Experiment gives unstrained NbC (Fm-3m) a zone-centre TO phonon of 17 THz (zone-centre optical mode, TO and LO not distinguished). When rock-salt NbC (Fm-3m) (+0.75% uniaxial strain along [111]) is calculated with BEEF-vdW (remark: without LO-TO splitting), the highest-frequency Γ mode without LO–TO splitting is 509 cm^-1.

When hexagonal ordered In₀.₅Ga₀.₅S₀.₅Se₀.₅ (P6₃mc) is calculated with MACE-MPA-0+D3(BJ) (machine-learned potential) (remark: without LO-TO splitting), the highest-frequency Γ mode without LO–TO splitting is 286 cm^-1.

When rhombohedral LaBiGa₂O₆ (R3) is calculated with CAM-B3LYP+SOC (remark: without LO-TO splitting), the highest-frequency Γ mode without LO–TO splitting is 727 cm^-1.

We ran MACE-MPA-0 (machine-learned potential) on tetragonal MnCo₅Pd₂ (I4/mmm) (remark: without LO-TO splitting) and found that its highest-frequency Γ mode without LO–TO splitting is 227 cm^-1.